Calculated properties

Calculations on pseudomorphic Pt on Ti(0001) (2 monolayers) with r2SCAN+rVV10 (remark: the slab's magnetism may be an artefact) yield a work function of 5.97 eV, a shortest distance from the first layer to substrate Ti of 2.61 Å, a magnitude of the top layer's Hirshfeld spin moment per atom of 0.00 μB and a top layer's d-band centre relative to the Fermi level of -1.80 eV.
Calculations on an adlayer of EtCp on Si-terminated CoSi2(111) (1.12 nm² cell) with rev-vdW-DF2 (remark: a forced packing, past saturation) yield a work function (5.4 per nm²) of 3.76 eV and a mean Bader charge per adsorbate (5.4 per nm²) of -0.71 e.